First-principles data

r²SCAN+rVV10 run on one Na atom on free-standing monolayer 1H-WS2 with two neighbouring S vacancies in the upper face, where it lands from above finished: Na Bader charge = 0.89 e, Hirshfeld spin moment of Na = 0.01 μ_B, total spin moment M_tot = 1 μ_B, distance of closest approach between Na and W atoms = 3.27 Å
r²SCAN+rVV10 with PBEsol's Born charges and ε∞ run on SrTiO₃ with the perovskite structure, (110) film, +0.5% biaxial strain, space group P1, pseudocubic axes with a ≤ b, single domain, T = 0 K, constant strain (remark: this method missed its lab check; functionals disagree on how polar it is; seems to include a switch that may be irreversible; the cell is polar, so this may be a frozen ferroelectric's response; its symmetry isn't settled; omits the quantum motion that keeps real SrTiO3 non-polar) finished: out-of-plane dielectric constant between fields of ±1 MV/cm = 275, change in out-of-plane polarization from 0 to 1 MV/cm, for the stiffer sign of the field = 13.96 μC cm⁻², ESD (1 MV/cm, field normal to film, stiffer sense) = 5.27 J/cm³
r2SCAN meta-GGA run on Ag atom occupying an Ta site in amorphous Ta₄N, avg. over sites (remark: not checked against measurements; a learned potential made the glass; only 2 sites gave a value; sites were chosen for an easy hop of the host's atom) finished: vacancy-mediated migration barrier into an adjacent Ta vacancy = 0.89 eV, vacancy-assisted diffusion activation energy measured from the Ta self-diffusion value (difference of migration barriers, less the binding to the vacancy) = -0.27 eV
HSE06 on r²SCAN geometries run on amorphous In-Ga-Zn-O (In:Ga:Zn = 1:1:2), O atom (bonded to 2 Ga; to 1 In and 2 Ga without the defect; 3.54 Å from the defect) at an O vacancy (charge 0; the missing O was bonded to 2 In and 2 Zn; nearest metals Zn at 1.7 Å, In at 2.2 Å, In at 2.6 Å, Zn at 3.0 Å and Ga at 3.1 Å) (remark: such values missed their lab check; a learned potential made the glass) finished: ¹⁷O NMR quadrupolar coupling parameter C_Q = -4.59 MHz
r2SCAN meta-GGA run on TiN (Fm3̄m, no. 225), interstitial silicon diffusion finished: Bader charge of Si in the lowest-energy configuration = 2.98 e, m_Si, lowest-energy state = 0.0 μ_B, ΔV_rel (ground state) = 18.1 Å3, nearest silicon-nitrogen separation in the lowest-energy state = 1.72 Å
r²SCAN ΔSCF on r²SCAN+rVV10 geometries run on adsorbate-free Rh (111) facet, surface Rh atom (bonded to 9 Rh, and to O of the adsorbate; 0.1 Å above the adsorbate-free surface's top heavy atom; one of 2 alike) beside intact adsorbed hexafluoroacetylacetone (enol), 1.01 nm⁻² coverage (remark: its lab check passed, but had no case like this) finished: Rh 3d5/2 core-electron binding energy (CEBE) from EF on a scale anchored to one measured line = 306.84 eV, XPS chemical shift of Rh 3d5/2 from the substrate component = -0.38 eV, Rh 3d5/2 CLS in the initial-state approximation, relative to the substrate peak = -0.42 eV, final-state relaxation term in BE(Rh 3d5/2) − BE(substrate Rh 3d5/2) = 0.04 eV
r²SCAN+rVV10 run on wurtzite AlN alloyed with Sc at 8.33% of the cation sites, no applied stress, one SQS realization with cell contents Al₄₄Sc₄N₄₈ finished: mean BEC of Al perpendicular to c = 2.55 e, mean Z*zz of Al (z ∥ c) = 2.71 e, mean BEC of Sc perpendicular to c = 2.94 e, mean Z*zz of Sc (z ∥ c) = 3.16 e, mean BEC of N perpendicular to c = -2.59 e, mean Z*zz of N (z ∥ c) = -2.74 e
r²SCAN+rVV10//rev-vdW-DF2 run on TiI₄ on Al-terminated γ-TiAl(110) (remark: the same calculation in rev-vdW-DF2 missed its lab check; the energy of spin polarization is rev-vdW-DF2's; an adsorbed state has a lower form, perhaps behind a barrier; the slab's lower magnetic state isn't used) finished: adsorption energy ΔE_ads (exothermic negative) = -0.96 eV, formation energy, ΔE_form, using solid Ti, HI gas and H₂ gas as references = -5.73 eV